## Na3ClF2 in P-3m1
HSE06+BSE results
refractive index at 589 nm including excitonic effects: 1.590

## β-yttrium disilicate in C2/m
HSE06+BSE results
refractive index at 589 nm including excitonic effects: 1.847
experiment: Y2Si2O7 (phase not stated): refractive index = 1.731 (at 589 nm, least principal value)

## InB3N4 in P-43m, +1% biaxial strain in the (111) plane
HSE06+BSE results
refractive index at 589 nm including excitonic effects: 2.399

## BiSbO3 in Pna2_1
HSE06+BSE results
refractive index at 589 nm including excitonic effects: 2.478

## silver aluminum sulfide in P3m1, ε_biax = -2.4% in the (11-20) plane
HSE06+BSE results
refractive index at 589 nm including excitonic effects: 2.965
experiment: unstrained AgAlS2 (chalcopyrite, I-42d): refractive index = 2.3

## SnZrRa2O6 in Fm-3m, ε_biax = +2% in the (001) plane
HSE06+BSE results
refractive index at 589 nm including excitonic effects: 2.208

## GaAl7N8 in P3m1
HSE06+BSE results
refractive index at 589 nm including excitonic effects: 2.188

## SnMg6O8 in Fm-3m
HSE06+BSE results
refractive index at 589 nm including excitonic effects: 1.816

## ZnMg2O3 in P3m1, under an applied pressure of 6 GPa
HSE06+BSE results
refractive index at 589 nm including excitonic effects: 1.860

## wurtzite aluminum nitride in P6_3mc
HSE06+BSE results
refractive index at 589 nm including excitonic effects: 2.265
experiment: refractive index = 2.1

## ZnBe3S2Se2 in R3m, ε_biax = -1.5% in the (0001) plane
HSE06+BSE results
refractive index at 589 nm including excitonic effects: 2.474

## hafnium oxide in Pnma
HSE06+BSE results
refractive index at 589 nm including excitonic effects: 2.185
experiment: HfO2 (phase not stated): refractive index = 1.95 (infrared)